formula & space group & functional & ion-clamped dielectric constant & real part of the refractive index & optical birefringence & optical reflectivity at photon energies below E$_g$ & α$_e$ [Å³ per formula unit] \\
\hline
MgZn$_3$S$_4$ & P$\bar{4}$3m & HSE06 & 4.76 & 2.18 & 0.000 & 0.138 & 21.6 \\